gaseous Ge(OH)(iPr-amd), name: (N,N'-diisopropylacetamidinato)(hydroxo)germanium by ωB97M-V//ωB97X-D3(BJ) (remark: the ion is at best metastable) => germanium 4p content of the orbital containing the added electron in the rearranged negative ion 84 %, oxygen 2p content of the orbital containing the added electron in the rearranged negative ion 6 %, ⟨r²⟩^(1/2) of the extra electron's orbital in the rearranged anion 2.1 Å